DFT results

Crystal; Space group; System; Method; Remark; Result
bare Si(100), with buckled dimers (p(2×2)); -; "surface Si atom (bonded to 4 Si, and to Al of the adsorbate; 1.7 Å below the adsorbate-free surface's top heavy atom) beside intact adsorbed AlHMe2, coverage 0.85 per nm²"; HSE06 ΔSCF on r2SCAN+rVV10 geometries; "its lab check passed, but had no case like this; at best metastable, as a reacted form is lower"; "Si 2p3/2 core-electron binding energy (CEBE) from the adsorbate-free substrate's vacuum level on a scale anchored to one measured line 104.70 eV; Si 2p3/2 BE shift from the substrate signal 0.40 eV"
Cu (111), bare; -; reaction Ru(EtCp)2 → Ru(EtCp)* + EtCp* (Ru(EtCp)2 = bis(ethylcyclopentadienyl)ruthenium), 0.88 nm² cell, gas at 10 Pa; transition-state theory on rev-vdW-DF2//r2SCAN+rVV10; "this method missed its lab check on sticking probabilities; crowded by its periodic images; from a constrained structure, not a true saddle; the product can fall back, so it assumes a further step that takes 1 s; with estimated vibrations"; "log10 of the net rate per site in s⁻¹ at 150 °C, ignoring competing reactions -10.2; log10 of the net rate per site in s⁻¹ at 250 °C, ignoring competing reactions -10.7; log10 of the net rate per site in s⁻¹ at 350 °C, ignoring competing reactions -11.0; log10 of the net rate per site in s⁻¹ at 450 °C, ignoring competing reactions -11.2"
quartz (SiO2); P3221, trigonal; S incorporated on the O sublattice (S(O)), charge +1, spin 1/2, about C1 symmetry, nucleus: O with 2 Si at 1.62 Å, 2.93 Å from the atom with the most spin; PBEsol on HSE06 geometries; -; "isotropic ¹⁷O HFCC -8.67 MHz; ¹⁷O anisotropic hfi parameter (A∥ − a)/2 -5.54 MHz; ¹⁷O quadrupole coupling constant -4.89 MHz; site spin magnetisation (Voronoi-cell integration) 0.035 electrons"
regular Hf atom (as a self-trapping site) near the interface of amorphous HfO2 on amorphous SiO2; -; 1.7 Å into the amorphous HfO2 from interface 1, at a site bonded to 6 O; HSE06; "one site in one model; shallow levels aren't counted"; "most stable defect charge state with the Fermi energy at the amorphous HfO2 valence-band edge 0.00 e; stable defect charge for the Fermi level at the bottom of the conduction band of amorphous HfO2 -2 e"
gas-phase reaction Pt(CO)3(PH3) → Pt(CO)3 + PH3; -; -; PBE0-D3(BJ); not checked against measurements; "reaction enthalpy for bond cleavage at 298 K 68.4 kJ mol⁻¹; ΔS_rxn at 298 K and 1 bar 146 J/(mol K)"
decomposition of adsorbed Ta(NH3)Br4 to adsorbed Ta(NH3)Br3 and adsorbed Br on the nitrogen-terminated (10-11) face of ε-TaN; -; -; rev-vdW-DF2; -; "breaking Ta-Br bond distance at the TS 3.17 Å; absolute value of the transition-state imaginary frequency, frozen slab 20 1/cm; net Bader charge on the adsorbate in the activated complex -0.45 e; ZPE difference between transition state and initial state 0.00 eV"
amorphous InGaZnO4; -; "O atom (bonded to 1 Ga and 2 Zn; to 2 Ga and 2 Zn without the defect; 3.08 Å from the defect) at an O vacancy holding one H (charge -1; as H on metal; the missing O was bonded to 1 Ga and 3 Zn; nearest metals Zn at 1.8 Å, Zn at 1.9 Å, Zn at 2.0 Å, Ga at 3.0 Å and In at 3.3 Å)"; HSE06 on r2SCAN geometries; "such values missed their lab check; a learned potential made the glass; it may ionize in a larger cell; metals trap two of the electrons, and in HSE06 such forms are almost never as stable as charge +1"; ¹⁷O quadrupole coupling constant (C_Q) 4.82 MHz
the gas-phase abstraction TiCl3 + H → TiCl2 + HCl; -; -; ωB97X-D3(BJ); -; "ΔrS(298 K, 1 bar) 33.9 J/(mol K); zero-point energy correction to the reaction enthalpy 13.0 kJ mol⁻¹"
L12 Al3Zr(111) with a flat, clean surface; -; 116 Å² surface cell; r2SCAN; -; top interlayer relaxation Δd12 (negative = contraction) 4.2 %
gas-phase dissociative electron attachment e⁻ + tmeda → CH3NCH2CH2N(CH3)2⁻ + CH3; -; parent molecule: tetramethylethylenediamine; r2SCAN-D4//ωB97X-D3(BJ); not checked against measurements; thermodynamic threshold (T = 0 K) 2.22 eV
cubic GaP; -; Ru incorporated on the Ga sublattice (Ru(Ga)), in the growth that favours it most, with chemical potentials relative to the elements of -0.64 eV for Ru and -0.34 eV for Ga; r2SCAN with HSE06 band edges; "the defect may not keep this charge in a larger cell; not checked against measurements"; E_form at the VBM (q = -3) 8.23 eV
one Ru atom coadsorbed with 0.25 monolayer of I on Rh(111); -; -; RPBE; "the same calculation in r2SCAN+rVV10 missed its lab check on metal adatoms; the adatom is metastable, as it's lower once it enters or rearranges the surface; functionals disagree on its spin; the added element's arrangement is assumed"; adatom adsorption energy, E_ads = E(slab+atom) − E(slab) − E(atom) -3.994 eV
clean RuAl(110); -; "surface Ru atom (bonded to 6 Al and 4 Ru, and to O of the adsorbate; level with the adsorbate-free surface's top heavy atom) beside intact adsorbed EtCOOH, coverage 1.00 per nm²"; PBEsol ΔSCF on r2SCAN+rVV10 geometries; its lab check passed, but had no case like this; Ru 3d5/2 BE shift from the substrate signal 0.02 eV
the Σ51 (117)[1-10] symmetric tilt grain boundary in CsCl-type IrAl; -; -; RPBE; not checked against measurements; work of separation per unit area 3.46 J/m^2
HfO2:Y (Pca2₁, 6.25% cation-site substitution, 1.56% of O sites vacant for charge balance); -; (001) film at -3% biaxial strain, one quasi-random Hf30Y2O63 cell; r2SCAN+rVV10; -; "mean qB(Y) 2.23 e; mean qB(Hf) 2.72 e; mean qB(O) -1.36 e"
hexagonal La2O3; -; C incorporated on the O sublattice paired with a missing O atom (C(O)–V(O)), in the lowest form on its migration path; r2SCAN; "a rival form or path lies close; not checked against measurements"; "minimum principal component of the elastic dipole tensor for q = 0 (positive = expansive) 3.2 eV; intermediate eigenvalue of the elastic dipole tensor in charge state 0 (positive for lattice expansion) 7.1 eV; largest eigenvalue of the defect force-dipole tensor at charge 0 (positive when the defect expands the lattice) 8.1 eV"
amorphous In-Ga-Zn-O (In:Ga:Zn = 1:1:2); -; O atom (bonded to 1 Ga and 3 Zn at 1.92 to 2.02 Å), defect-free, quenched sample 3; LAK on r2SCAN geometries; "such values missed their lab check; a learned potential made the glass"; ¹⁷O quadrupole coupling constant (C_Q) 0.94 MHz
baddeleyite-type HfO2; -; interstitial B (B(i)), net spin 1 μB at charge +2 and 0 μB at charge +1, in a metastable form at charge +2; r2SCAN; "one charge is never the lowest (negative U); the host also self-traps holes; such barriers missed their lab check, and real ones can be far lower"; "Eb,p (classical, CC diagram, q = +1 before capture) 0.20 eV; activation barrier for capture of a hole at charge +1, Marcus model 0.18 eV"
the gas-phase dissociative electron attachment e⁻ + SiCl2(NHMe2) → SiCl(NHMe2) + Cl⁻; -; -; B2GP-PLYP-D3(BJ)//ωB97X-D3(BJ); not checked against measurements; thermodynamic threshold (T = 0 K) 0.91 eV
OSG network (SiCOH) of composition Si30C10O55H30 with a third as many CH3 groups as silicon atoms; -; reaction Si-O + HCl → Si-Cl + H-O of one molecule with one Si-O bond, at one 1.63 Å bond picked as typical, with the attacked Si bonded to 3 O and 1 C, and the leaving O to 2 Si at an angle of 144° to the bond; PBE0-D3(BJ) on r2SCAN+rVV10 geometries; the glass is a bond-switching model; "calculated E_LUMO − E_HOMO at Γ for the starting cell without the molecule 8.08 eV; calculated Eg(Γ) of the cell in the reactant complex 7.96 eV; calculated Γ-point band gap of the product supercell 8.01 eV"
electron-impact ion-pair formation from gas-phase SiH(NCO) giving Si(NCO)⁺ and H⁻; -; -; CCSD(T)//ωB97X-D3(BJ); not checked against measurements; thermodynamic threshold (T = 0 K) 9.30 eV
SiH2Cl2 adsorbate on NH2/NH-terminated β-Si3N4(0001) (6.0 NH2 nm⁻², 6.0 NH nm⁻²); -; coverage 0.67 per nm², intact; RPA+rSE@PBEsol//r2SCAN+rVV10; not checked against measurements; adsorption energy (negative if bound) -0.55 eV
amorphous InZnO_x (In/Zn = 1/1); -; "O atom (neighbours Zn at 1.96 Å (which has 4 O), In at 2.04 Å (5 O), In at 2.14 Å (5 O); 3.66 Å from the defect) at an O vacancy holding two H (charge +1; as two H on metals; the missing O was bonded to 2 In and 1 Zn; nearest metals Zn at 1.8 Å, In at 2.1 Å, In at 2.2 Å, In at 3.2 Å and In at 3.4 Å)"; LAK on r2SCAN geometries; "a learned potential made the glass; the structure isn't a minimum in HSE06; this form is never the stable one in HSE06"; "integrated s spin density within the atom's PAW sphere 0.002 electrons; p-orbital spin population in the atom's PAW sphere 0.060 electrons"
amorphous Ga-Zn oxide (Ga:Zn = 2:1); -; "Ga atom (neighbours O at 1.80, 1.90 and 1.95 Å; nearest metal Ga at 2.87 Å; 4.85 Å from the defect) with the most spin in its sphere at an O vacancy holding one H (charge 0; as H on metal; the missing O was bonded to 2 Ga and 1 Zn; nearest metals Zn at 1.6 Å, Ga at 1.9 Å, Ga at 2.2 Å, Zn at 3.3 Å and Zn at 3.6 Å)"; LAK on r2SCAN geometries; "not checked against measurements; a learned potential made the glass; the isotropic part lacks core polarization; this form is never the stable one in HSE06"; "isotropic component of the ⁶⁹Ga hyperfine coupling tensor 1380 MHz; smallest-magnitude principal value of the ⁶⁹Ga hyperfine tensor 1312 MHz; ⁶⁹Ga hyperfine coupling Ayy (intermediate-magnitude principal value) 1316 MHz; ⁶⁹Ga hyperfine coupling Azz (largest-magnitude principal value) 1513 MHz"
alpha-GaN; -; interstitial Co (Co(i)), charge +2, spin 3/2, about C3v symmetry, nucleus: Ga with 4 N at 1.94 to 1.98 Å, 3.82 Å from the atom with the most spin, mean of 3 alike; DD-PBE0 on HSE06 geometries; the isotropic part lacks core polarization; "gallium-69 contact hyperfine constant -0.79 MHz; ⁶⁹Ga anisotropic hyperfine parameter b (A∥ = a + 2b) 0.46 MHz"
TaN(001)/a-Al2O3/TaN(001) stack with 4.8 extra O atoms per nm²; -; "Ta atom (bonded to 1 O at 1.85 Å and 5 N at 2.06 to 2.31 Å; in the electrode's outer plane) in a stack"; PBEsol ΔSCF on r2SCAN geometries; "atoms' shifts narrowly missed their lab check; one small model of the interface; the stack has a lower, rebuilt form"; "Ta 4f BE shift vs. TaF5(g) (solid from EF, gas from E_vac) -10.67 eV; EB(Ta 4f) − mean EB(Ta 4f, electrode interior) 0.61 eV; initial-state Ta 4f CLS (vs. electrode interior average) 0.41 eV; total minus initial-state Ta 4f core-level shift, both referenced to the mean line inside the electrode 0.20 eV"
the reaction MoO2Cl* → MoOCl* + O* on Si-terminated Mo5Si3(110); -; -; optB88-vdW//rev-vdW-DF2; "the same calculation in rev-vdW-DF2 missed its lab check; the saddle has no imaginary mode on a rigid slab"; forward activation barrier from the adsorbed reactant 0.37 eV
a-SiBCN (8 at.% H, Si28B24N54C8H10 supercell); -; reaction Si-C + NH3 → Si-NH2 + H-C of one molecule with one Si-C bond, at one 1.77 Å bond picked for a low transition state and for a low product, with the attacked Si bonded to 2 N and 1 C, and the leaving C to 1 B and 2 Si at angles of 110° and 117° to the bond; r2SCAN on r2SCAN+rVV10 geometries; "barely checked against measurements; the glass is a bond-switching model; this glass's gap and easiest reactions may be those of defects; probably about 0.2 eV too low, to judge by coupled cluster on molecules; the attacked bond doesn't fully break"; "saddle-point energy (isolated molecule + pristine glass taken as zero) -0.20 eV; reaction barrier measured from the molecule's most stable state beside the bond 1.41 eV"
the reaction CH3CH* + O* → CH2CH* + OH* on Mo(110); -; -; optB88-vdW//rev-vdW-DF2; the same calculation in rev-vdW-DF2 missed its lab check; activation energy relative to the separately adsorbed reactants 1.36 eV
clean (110) facet of rutile-structured SnO2; -; top Sn atom (originally bonded to 5 O) carrying 1 OCH3 (the surface has 1 H on its O atoms), 1.29 nm² cell; r2SCAN+rVV10; sensitive to the slab's thickness; "net Bader charge on the Sn atom 2.59 e; total Bader charge of the ligands -0.63 e; outward movement of the Sn atom 0.19 Å; shortest bond distance from the Sn atom to the surface 2.08 Å; no. of Sn-surface bonds left 5"
O-site vacancy in amorphous quaternary In–Ga–Zn–O, In:Ga:Zn = 3:1:2; -; 168-atom sample no. 1, Fermi level at the conduction band minimum, against ½O2; HISS; "a learned potential made the glass; not checked against measurements; corrected for the glass's own relaxation"; formation energy at the most stable site in charge state +2 2.09 eV
gas-phase dissociative ionization e⁻ + SiCl3(OtBu) → SiCl2(OtBu)⁺ + Cl + 2 e⁻; -; -; PBE0-D3(BJ)//ωB97X-D3(BJ); not checked against measurements; thermodynamic threshold (T = 0 K) 11.70 eV